Computed values

According to r2SCAN+rVV10, tetragonal HgLi2GeTe4 [I-4] has a net moment of 0.0 μB per atom.
At the PBEsol level, tetragonal Au2Ga2Sb (gold gallium antimonide) [I4/mmm] shows a net moment of 0.0 μB per atom.
According to PBEsol, tetragonal intermetallic SrMg3Zn [P4/nmm] has a net moment of 0.0 μB per atom.
At the r2SCAN+rVV10 level, cubic Ca3IrCl3 (calcium iridium chloride) [Pm-3m] shows a net moment of 0.0 μB per atom.
At the PBEsol level, orthorhombic ScF3 (scandium fluoride) [Pnma] shows a net moment of 0.0 μB per atom.
According to r2SCAN, rhombohedral Ca3N (calcium nitride) [R-3] (remark: the magnetic order is undecided) has a net moment of 0.1 μB per atom.
At the r2SCAN+rVV10 level, tetragonal CsScPt4P2 (cesium scandium platinum phosphide) [P4/mmm] shows a net moment of 0.0 μB per atom.
At the r2SCAN level, NaAlF4 [C2/m] shows a net moment of 0.0 μB per atom.
According to r2SCAN+rVV10, monoclinic Ge2As2Te [Cc] has a net moment of 0.0 μB per atom.
At the r2SCAN level, tetragonal Ba2MoO5 (barium molybdenum oxide) [P4mm] shows a net moment of 0.0 μB per atom.
At the r2SCAN level, rhombohedral Na2PdF (sodium palladium fluoride) [R-3m] shows a net moment of 0.0 μB per atom.
At the r2SCAN+rVV10 level, LiAg2 [P-3m1] shows a net moment of 0.0 μB per atom.